First-principles data

At the r2SCAN+rVV10 level, ferroelectric orthorhombic (Pca2_1) Hf0.5Zr0.5O2(001) sandwiched between RuAl(110) electrodes under short-circuit conditions (4 cation planes thick, ordered alloy, CsCl-type RuAl strained to fit the film, abrupt single-domain model, polarization counted from cubic fluorite) (remark: not checked against measurements; rough, as the film has no bulk-like middle) shows an out-of-plane zero-field polarization of the structure in the film's middle (counted from cubic fluorite) of 55.8 μC/cm² and an out-of-plane strain in the film's middle (relative to the bulk at the same in-plane lattice) of -0.5 %. At the r2SCAN+rVV10 level, a ferroelectric Pca2_1 Hf0.5Zr0.5O2(001) film sandwiched between Ti-terminated TiN(111) electrodes under short-circuit conditions (8 cation planes thick, ordered alloy, at -1% biaxial strain, rock-salt TiN strained to fit the film, abrupt single-domain model, polarization counted from cubic fluorite) (remark: not checked against measurements) shows an out-of-plane zero-field polarization of the structure in the film's middle (counted from cubic fluorite) of 57.1 μC/cm², an electric displacement field in the film's middle of 56.8 μC/cm², an out-of-plane strain in the film's middle (relative to the bulk at the same in-plane lattice) of -0.1 % and a mean out-of-plane polar cation-anion offset in the bulk of 0.30 Å. According to r2SCAN+rVV10, a metal-ferroelectric-metal stack of (001)-oriented P4mm BaTiO3 and Pt(001) electrodes at zero bias (9 cation planes thick, ending in BaO, fcc Pt strained to fit the film, abrupt single-domain model) (remark: not checked against measurements; the film is so thin that its interfaces distort its middle) has an out-of-plane zero-field polarization of the structure in the film's middle of 41.1 μC/cm², an electric displacement field in the film's middle of 41.9 μC/cm² and an out-of-plane strain in the film's middle (relative to the bulk at the same in-plane lattice) of 0.8 %. At the r2SCAN+rVV10 level, t-KNbO3(001) (space group P4mm) between TiC(001) electrodes in short circuit (16 cation planes thick, ending in NbO2 below and KO above, rock-salt TiC strained to fit the film, abrupt single-domain model, polarized toward the top interface) (remark: not checked against measurements; the electrode is strained by up to 8.1%; carriers spilled into the film in r2SCAN+rVV10, so barriers and fields reflect a pinned band edge, not the interface) shows an out-of-plane zero-field polarization of the structure in the film's middle of 26.8 μC/cm².